| Crystal | System | Functional | Remark | Shortest edge of the pseudocubic cell [Å] | Middle edge of the pseudocubic cell [Å] | Longest edge of the pseudocubic cell [Å] |
|---|---|---|---|---|---|---|
| La/Nb co-doped tetragonal HfO2 (P42/nmc) with 3.12% La and 3.12% Nb on the cation sites | zero stress, one Hf30LaNbO64 special quasirandom structure (SQS) | r²SCAN | not checked against measurements; the tetragonal cell is distorted, and is tetragonal only on average | 5.084 | 5.101 | 5.242 |